Computed values

- BaAgP₀.₇₆₇Bi₀.₂₃₃ (space group P6₃/mmc), random solid solution: r²SCAN+rVV10 E_form -0.85 eV/atom